First-principles data

| crystal | symmetry | system | lab value | functional | remark | result |
|---|---|---|---|---|---|---|
| Zn3Mn | Pm-3m | on the lattice of Ni3Mn | - | SevenNet-0 (machine-learned potential) | - | bulk elastic modulus 253 GPa |
| L12 PdFe3 | Pm-3m | - | - | DFT (PBE) | - | DOS within ~0.2 eV of EF 1.137 states/eV per atom; electron spin polarization in an energy window around EF -74.70 %; maximum local spin moment 2.742 μB; orientationally averaged unscreened plasma frequency 6.175 eV; ρ0λ averaged over transport directions 6.566 10⁻¹⁶ Ω m² |
| ordered Ta0.5Nb1.5CN | I4/mmm | (001) plane strained biaxially by -0.5% | - | SCAN | - | DOS within ~0.2 eV of EF 0.399 states/eV per atom |
| SnSeTe | P3m1 | - | - | DFT-LDA | - | bulk elastic modulus 63 GPa |
| SrPbTi2O6 | I4mm | - | - | SevenNet-0 (machine-learned potential) | without LO-TO splitting | highest optical phonon frequency at Γ 782 cm-1 |
| ordered Mg0.75Zn0.25O | Pm-3m | +1% [110] uniaxial strain | - | PBE+D3 | - | volume per atom 9.8 Å^3/atom |
| Pt3SSe5 | P3m1 | - | - | PBE+D3(BJ) | - | DOS within ~0.2 eV of EF 0.218 states/eV per atom |
| fcc cobalt | - | - | saturation moment per atom = 1.7 μB (fcc, approximate value) | DFT-LDA | - | magnetization M 1.58 μB per atom |